First-principles data

When AlRuAs [P4/nmm] is calculated with r2SCAN, the formation energy is -0.39 eV per atom.
When BaCu$_2$SiS$_4$ [I$\bar{4}$2m] (on the lattice of SrCu2SiS4) is calculated with PBEsol (remark: doubtful), the mean electronic relative permittivity is 7.764 and the long-wavelength refractive index (mean over directions) is 2.786.
When V2MoCr [F-43m] is calculated with HSE03, the volume is 13.1 Å³ per atom.
We ran r2SCAN on InAl$_3$N$_2$As$_2$ [P3m1] (+1% biaxial strain in the (11-20) plane) and found that its density of states within about 0.2 eV of the Fermi level is 0.060 states/eV per atom, its energy relative to the unstrained cell is 1.882 meV/atom and its mean in-plane stress, positive in tension is 1.706 GPa.
We ran r2SCAN on ordered Sn$_{0.5}$Si$_{0.5}$O$_2$ [P2/c] (remark: without LO-TO splitting) and found that its highest zone-center phonon frequency is 857 cm⁻¹.
We ran PET-MAD-S 1.6 (machine-learned potential) on In3AlPSb3 [Amm2] (remark: without LO-TO splitting) and found that its highest zone-center phonon frequency is 318 cm⁻¹.
We ran MACE-MPA-0 (machine-learned potential) on TaRuRhCu [Pmmm] and found that its shear modulus (Hill average) is 95.94 GPa, its Young's modulus (Hill average) is 257.0 GPa, its Poisson's ratio (Hill average) is 0.339, its longitudinal speed of sound in a polycrystal is 5.495 km/s, its transverse speed of sound in a polycrystal is 2.711 km/s and its elastic Debye temperature is 373.7 K.
When Ba$_2$AuCu [R3m] (+2.4% uniaxial strain along [1-100], other dimensions held) is calculated with r2SCAN (remark: without LO-TO splitting), the highest zone-center phonon frequency is 125 cm⁻¹.